ωB97X-D3(BJ) gives gaseous SiHCl(NH2)2 a dipole moment μ of 2.14 D.

ωB97X-V predicts that gaseous Ni(NH2NH)(dmap) (dmap: 1-dimethylamino-2-propoxide) has a dipole moment μ of 3.07 D.

ωB97X-D3(BJ) predicts that gaseous W(CH3O)Br4 has a dipole moment μ of 4.28 D.

ωB97X-D3(BJ) gives gaseous Ti(NH2NH)(CH3)Cp2 a dipole moment μ of 1.54 D.